{"formula": "AgCu2I4", "sg": "P-42m", "case": "+2% biaxial strain in the (110) plane", "xc": "HSEsol", "calculated band gap Eg [eV]": 0.00}
{"formula": "Cs3Li3As2", "sg": "R-3m, rhombohedral", "xc": "rMGGAC", "calculated band gap Eg [eV]": 2.09}
{"formula": "SO2", "sg": "Aea2", "case": "at 6 GPa", "xc": "HSE06+D3", "electron effective mass m* [m0]": 1.55}
{"formula": "La2YSbAs", "sg": "Pmc21, orthorhombic", "xc": "DFT-r2SCAN", "mean density of states in a window of roughly ±0.2 eV centred on EF [states/eV per atom]": 0.921}
{"formula": "CaAgTeBr", "sg": "R-3m, rhombohedral", "xc": "B3PW91", "calculated direct band gap [eV]": 2.983}
{"formula": "Ce2O2Cl5", "sg": "Cmmm, orthorhombic", "xc": "DFT-PBEsol", "mean atomic volume [A^3/atom]": 26.1}
{"formula": "CrB-type scandium monosilicide", "case": "+2% biaxial strain parallel to (100)", "xc": "DFT-r2SCAN", "mean density of states in a window of roughly ±0.2 eV centred on EF [states/eV per atom]": 0.520, "average Fermi velocity [10⁵ m/s]": 4.395, "strain energy per atom [meV per atom]": 9.771, "mean in-plane stress (negative in compression) [GPa]": 4.126}
{"formula": "HfTiSi", "sg": "P4/nmm, tetragonal", "xc": "HISS", "minimum optical phonon frequency ω_min at the Γ point (imaginary modes negative) [cm^-1]": 65.89}
{"formula": "Ir3Se2Te4", "sg": "C2/m, monoclinic", "case": "uniaxial strain ε = -0.75% along [100]", "xc": "DFT-HSE06", "mean density of states in a window of roughly ±0.2 eV centred on EF [states/eV per atom]": 0.145}
{"formula": "SrAg4Sb4", "sg": "I4/m", "xc": "DFT-r2SCAN", "remark": "doubtful: it includes the strain energy of another functional's geometry", "E_f [eV atom⁻¹]": -0.09}
{"formula": "YNi3Si2", "sg": "P6/mmm, hexagonal", "xc": "DFT-r2SCAN", "a-axis length [Å]": 5.159, "lattice constant c [Å]": 3.576, "ρ_calc [g cm⁻³]": 6.469, "average nearest-neighbour interatomic distance [Å]": 2.436}
{"formula": "PrAgAl3", "sg": "I4mm, tetragonal", "case": "+1.5% biaxial strain in (100), no Poisson relaxation", "xc": "BEEF-vdW", "mean density of states in a window of roughly ±0.2 eV centred on EF [states/eV per atom]": 1.113, "spin polarisation near the Fermi level [%]": 68.19, "maximum spin magnetic moment on a single atom [μB]": 2.121}